Computed values

gallium zinc oxide (amorphous, 1 Ga per 1 Zn), O atom (neighbours Ga at 1.85 Å (which has 4 O), Ga at 1.86 Å (5 O), Zn at 2.00 Å (4 O); 1.65 Å from the defect) at an O vacancy (charge +2; the missing O was bonded to 2 Ga and 1 Zn; nearest metals Zn at 1.8 Å, Ga at 2.0 Å, Ga at 2.4 Å, Ga at 3.0 Å and Zn at 3.2 Å) by LAK ΔSCF on r2SCAN geometries (remark: not checked against measurements; a learned potential made the glass; without the cell's charged background, about 0.2 eV higher per unit of positive charge) => core-level O 1s binding-energy shift (relative to its element's mean in the defect-free film) 0.33 eV
amorphous Al₂O₃ film on amorphous SiO₂, O atom (bonded to 1 Si at 1.63 Å and 1 Al at 1.69 Å with an angle of 124°; 4.7 Å from the defect's centre; 0.8 Å into the amorphous SiO2 from the interface) at interstitial H (charge -1; 2.2 Å into the amorphous Al2O3 from the interface) in a stack by HSE06 ΔSCF (remark: atoms' shifts narrowly missed their lab check; one small model of the interface; includes a wider rearrangement of the stack; includes this model's interface dipole) => core-level O 1s binding-energy shift (relative to the mean line inside the amorphous Al2O3 without the defect) -0.34 eV
SiO2 on Si0.75Ge0.25(001) strained to Si, O atom (bonded to 3 Si at 1.76 to 1.88 Å; 2.6 Å from the defect's centre; 1.6 Å into the Si0.75Ge0.25 from the interface) at interstitial H (charge +1; 0.4 Å into the amorphous SiO2 from the interface) in a stack by PBEsol ΔSCF on HSE06 geometries (remark: atoms' shifts narrowly missed their lab check; one small model of the interface; the alloy is an ordered stand-in; includes a wider rearrangement of the stack; a final state kept from drawing electrons into an empty level) => core-level O 1s binding-energy shift (relative to the same atom without the defect) 1.92 eV, initial-state part of the O 1s shift (relative to the same atom without the defect) 2.43 eV, final-state (screening) part of the O 1s shift (relative to the same atom without the defect) -0.51 eV
amorphous Al₂O₃ film on amorphous InGaZn₄O₇, O atom (bonded to 2 Al at 1.75 to 1.84 Å and 2 Zn at 2.01 to 2.12 Å; 0.1 Å into the amorphous Al2O3 from the interface) in a stack by HSE06 ΔSCF (remark: atoms' shifts narrowly missed their lab check; one small model of the interface) => core-level O 1s binding-energy shift (relative to the mean line inside the amorphous Al2O3) -0.05 eV
amorphous In-Ga-Zn oxide (In:Ga:Zn = 3:1:2), O atom (of a hydroxyl; neighbours Zn at 1.95 Å (which has 4 O), In at 2.26 Å (5 O), In at 2.47 Å (7 O); H at 0.972 Å; 0.97 Å from the defect) at interstitial H (charge -1; as a hydroxyl; nearest metals Zn at 2.6 Å, In at 2.8 Å, Ga at 2.8 Å, In at 2.8 Å and Zn at 2.9 Å) by LAK ΔSCF on r2SCAN geometries (remark: a learned potential made the glass; it may ionize in a larger cell; metals trap two of the electrons, and in HSE06 such forms are almost never as stable as charge +1; without the cell's charged background, about 0.2 eV higher per unit of positive charge) => core-level O 1s binding-energy shift (relative to its element's mean in the defect-free film) 0.65 eV
cubic yttrium(III) oxide (Ia3̄), complex of the O vacancy and a Zr atom occupying an Y lattice site, charge +1, on the Y site with 6 O at 2.25 to 2.33 Å, atom: O with 1 Zr at 2.08 Å and 3 Y at 2.33 to 2.39 Å, 2.1 Å from the defect by r2SCAN ΔSCF (remark: such values missed their lab check) => core-level O 1s binding-energy shift (relative to the perfect crystal) 0.55 eV, initial-state part of the O 1s shift (relative to the perfect crystal) 0.69 eV, final-state (screening) part of the O 1s shift (relative to the perfect crystal) -0.14 eV
amorphous multicomponent oxide with In, Ga and Zn cations in a mole ratio of 1:3:2, O atom (neighbours Ga at 1.80 Å (which has 4 O), Zn at 1.94 Å (4 O), Zn at 1.98 Å (4 O)), pristine, quenched model 8 by LAK ΔSCF on r2SCAN geometries (remark: not checked against measurements; a learned potential made the glass) => core-level O 1s binding-energy shift (relative to its element's mean in the defect-free film) -0.27 eV
amorphous ZrO2 on amorphous Al2O3, O atom (bonded to 2 Zr at 1.94 to 1.96 Å with an angle of 164°; 2.5 Å from the defect's centre; 3.3 Å into the amorphous ZrO2 from the interface) at an O vacancy (charge +1; spin moment 1 μB; 5.7 Å into the amorphous ZrO2 from the interface) in a stack by r2SCAN ΔSCF on HSE06 geometries (remark: atoms' shifts narrowly missed their lab check; one small model of the interface; the mean of any spin-split line) => core-level O 1s binding-energy shift (relative to the same atom without the defect) 0.29 eV
(001)Ge/GeO₂ structure, O atom (bonded to 1 H at 0.96 Å and 1 Ge at 1.74 Å with an angle of 117°; bonded to the added H; 1.9 Å into the amorphous GeO2 from the interface) at interstitial H (charge 0; spin moment 1 μB; 2.4 Å into the amorphous GeO2 from the interface) in a stack by HSE06 ΔSCF (remark: atoms' shifts narrowly missed their lab check; one small model of the interface; the mean of any spin-split line; the H stays a proton, with its electrons on the stack's own atoms) => core-level O 1s binding-energy shift (relative to the mean line inside the amorphous GeO2 without the defect) 0.60 eV
amorphous multicomponent oxide with In, Ga and Zn cations in a mole ratio of 4:1:1, O atom (neighbours Ga at 1.92 Å (which has 5 O), Ga at 1.95 Å (3 O), In at 2.19 Å (6 O), In at 2.28 Å (6 O); 3.08 Å from the defect) at an O vacancy with one H 3.2 Å away (charge -1; as H on metal; the missing O was bonded to 2 In, 1 Ga and 1 Zn; the metals nearest to the vacant site are Ga at 1.5 Å, In at 1.9 Å, In at 2.1 Å, Ga at 3.7 Å and In at 3.8 Å) by r2SCAN ΔSCF (remark: not checked against measurements; a learned potential made the glass; it may ionize in a larger cell; metals trap two of the electrons, and in HSE06 such forms are almost never as stable as charge +1; includes a lasting rearrangement of the glass; without the cell's charged background, about 0.2 eV higher per unit of positive charge) => core-level O 1s binding-energy shift (relative to its element's mean in the defect-free film) 0.69 eV
amorphous HfO₂ film on amorphous In₃GaZn₂O₈, O atom (bonded to 1 H at 1.00 Å, 2 Hf at 2.12 to 2.56 Å and 1 Zn at 2.17 Å; bonded to the added H; 1.0 Å into the amorphous HfO2 from the interface) at Al on In's site with added H (charge +1; 0.6 Å into the amorphous In3GaZn2O8 from the interface) in a stack by HSE06 ΔSCF (remark: atoms' shifts narrowly missed their lab check; one small model of the interface) => core-level O 1s binding-energy shift (relative to the mean line inside the amorphous HfO2 without the defect) 1.19 eV
nitrogen-containing SiO₂ on the ±(0001) surfaces of 4H-SiC, O atom (bonded to 3 Si at 1.75 to 1.76 Å; 4.2 Å from the defect's centre; 3.1 Å into the amorphous SiO2 from the interface at the Si face (0001) of 4H-SiC) at an O vacancy (charge +2; 5.4 Å into the amorphous SiO2 from the interface at the C face (000-1) of 4H-SiC) in a stack by PBEsol ΔSCF on HSE06 geometries (remark: atoms' shifts narrowly missed their lab check; one small model of the interface; not converged with the cell's size) => core-level O 1s binding-energy shift (relative to the mean line inside the amorphous SiO2 without the defect) 1.77 eV, initial-state part of the O 1s shift (relative to the mean line inside the amorphous SiO2 without the defect) 2.34 eV, final-state (screening) part of the O 1s shift (relative to the mean line inside the amorphous SiO2 without the defect) -0.57 eV